Sr6Nb2O11 (P1), (10-3) surface; r2SCAN+rVV10 (remark: perhaps lowered by a distortion); E_surf 1.18 J/m^2
In4S2Te3 (C2/m, monoclinic); r2SCAN+rVV10; volume 27.9 Å³ per atom